Computed values

Crystal & System & Theory & Remark & Result \\
\hline
an α-In2Se3-type monolayer of Ga2Se3 & at -1% biaxial strain, relaxed from a polar start, fourfold metal below and sixfold above & HSE06 on r2SCAN+rVV10 geometries & not checked against measurements & theoretical electronic band gap 1.89 eV \\
wurtzite-structure AlN containing 4.17 at.% magnesium and 4.17 at.% titanium relative to total cations & zero external stress, single Al$_{44}$Mg$_{2}$Ti$_{2}$N$_{48}$ SQS cell, lowest-lying free (unconstrained) switching path found, 48-f.u. cell & HSE06 on r2SCAN+rVV10 geometries & - & theoretical electronic band gap (at the transition state) 4.09 eV \\
yttrium-doped tetragonal ZrO$_{2}$ (space group P42/nmc) with Y on 6.25% of its cation sites and compensating vacancies on 1.56% of its O sites & -1% biaxial strain relative to the polar phase's (111) plane, lowest-energy orientation for this phase, one Zr$_{30}$Y$_{2}$O$_{63}$ SQS cell & r²SCAN & not checked against measurements & theoretical electronic band gap (counting any defect levels) 4.56 eV \\
Ga-doped layered hexagonal Al$_{0.75}$Sc$_{0.25}$N (33.3% of cation sites, layers held flat) & stress-free, Al$_{20}$Ga$_{16}$Sc$_{12}$N$_{48}$ SQS supercell, one configuration & LDA & the same calculation in HSE06 missed its lab check & theoretical electronic band gap (counting any defect levels) 1.97 eV \\
antipolar o-Hf$_{0.5}$Zr$_{0.5}$O$_{2}$ (Pbca) with 6.25% Sc cation substitution compensated by 1.56% vacancies on the O sublattice & -3% biaxial strain relative to the polar phase's (001) plane, lowest-energy orientation for this phase, one Hf$_{15}$Zr$_{15}$Sc$_{2}$O$_{63}$ SQS cell & r2SCAN+rVV10 & not checked against measurements & theoretical electronic band gap (counting any defect levels) 3.97 eV \\
Gd- and F-doped o-ZrO$_{2}$ (Pca2₁), Gd on 3.12% of cation sites and F on 1.56% of anion sites & stress-free, Zr$_{31}$GdO$_{63}$F SQS supercell, one configuration & HSE06 on r2SCAN+rVV10 geometries & not checked against measurements; 4f levels left out & theoretical electronic band gap (counting any defect levels) 5.53 eV \\
tetragonal (P42/nmc) Hf0.5Zr0.5O2 with Dy on 18.8% of the cation sites and compensating vacancies on 4.69% of the O sites & stress-free, one quasi-random Hf13Zr13Dy6O61 cell & HSE06 on r2SCAN+rVV10 geometries & not checked against measurements; the tetragonal cell is distorted, and is tetragonal only on average; nearer to cubic than to tetragonal; 4f levels left out & theoretical electronic band gap (counting any defect levels) 5.55 eV \\
N-doped monoclinic Hf$_{0.5}$Zr$_{0.5}$O$_{2}$ (P21/c) with N on 3.12% of anion sites and charge-compensating vacancies on 1.56% of O sites & +2% biaxial strain relative to the polar phase's (001) plane, lowest-energy orientation for this phase, one Hf$_{16}$Zr$_{16}$O$_{61}$N$_{2}$ SQS cell & r2SCAN+rVV10 & not checked against measurements & theoretical electronic band gap (counting any defect levels) 3.91 eV \\
monoclinic P21/c HfO$_{2}$ with 3.12% cation-site Mg doping and 1.56% of O sites vacant for charge compensation & stress-free, Hf$_{31}$MgO$_{63}$ SQS supercell, one configuration & HSE06 on r2SCAN+rVV10 geometries & not checked against measurements & theoretical electronic band gap (counting any defect levels) 5.60 eV \\
HfO$_{2}$ (polar orthorhombic, Pca2_1) co-doped with Al on 6.25% and Ce on 3.12% of cation sites, with charge-compensating vacancies on 1.56% of the O sublattice & zero external stress, one special quasi-random Hf$_{29}$Al$_{2}$CeO$_{63}$ cell, domain-wall-free switching with interchange of the spacer and polar layers & HSE06 on r2SCAN+rVV10 geometries & another path to the same state is lower & theoretical electronic band gap (at the transition state) 3.58 eV \\
cation-anion co-doped Hf$_{0.5}$Zr$_{0.5}$O$_{2}$ (La on 6.25% of metal sites, F on 3.12% of anion sites) in the antipolar orthorhombic Pbca phase & stress-free, Hf$_{15}$Zr$_{15}$La$_{2}$O$_{62}$F$_{2}$ SQS supercell, one configuration & HSE06 on r2SCAN+rVV10 geometries & not checked against measurements & theoretical electronic band gap (counting any defect levels) 5.50 eV \\
a 6-layer stack of BN in Ab Bc Ab Bc Ab Bc stacking & sites lettered from the bottom, anions in capitals & HSE06 on r2SCAN+rVV10 geometries & not checked against measurements & theoretical electronic band gap 5.65 eV \\